DFT results

[RPBE//rev-vdW-DF2] the reaction C2H4* → CH2CH* + H* on Rh(111) precovered with 6.0 CH3C per nm², 1.01 nm² cell (remark: any barrier to entering the layer is left out): energy of the transition state relative to the gas-phase reactant = 0.98 eV
[RPBE ΔSCF on r²SCAN+rVV10 geometries] bare NiAl(110), Se atom (bonded to 2 Ni and 2 Al of the surface) of reacted H2Se (split into Se (on Al and Ni) and 2 × H (on Ni)), coverage 1.08 per nm² (remark: its lab check passed, but had no case like this; its calibration, in a metal, may not carry over; other products may be lower): core-level Se 3d5/2 binding energy (from the Fermi level, calibrated to one measured line) = 53.94 eV